Calculated properties

| compound | symmetry | case | theory | result |
|---|---|---|---|---|
| In7Ga5O18 | Cm | - | r2SCAN meta-GGA | formation energy -1.93 eV per atom |
| BaBiLaO6Zn | Pc | (10-2) surface | r2SCAN meta-GGA | surface energy 1.05 J/m² |
| Ge2N8SiTiZn4 | P21 | - | r2SCAN meta-GGA | formation energy -0.66 eV per atom |
| B6LuTa2 | R-3m | (10-12) surface | r2SCAN meta-GGA | work function 4.06 eV |
| Ca4N4Zr | P-43m | - | r²SCANh | volume 17.1 Å³ per atom |
| N3Sc4Si | P63/mmc | - | r2SCAN meta-GGA | volume 13.2 Å³ per atom |
| AgLuSe2 | Pnma | - | r2SCAN meta-GGA | bulk modulus 56 GPa |
| Mg2Sb2SiTe | I-4m2 | - | r²SCAN+rVV10 | bulk modulus 45 GPa |